Simulation summary

1. LuCu2Si2 (I4/mmm), (100) surface, 5.8 Å film: HSEsol+SOC (remark: doubtful: it includes the strain energy of another functional's geometry) E_surf 1.95 J/m²
2. pyrite-type platinum(IV) oxide, (111) surface, 8.5 Å slab: WC (remark: doubtful: it includes the strain energy of another functional's geometry) E_surf 1.50 J/m²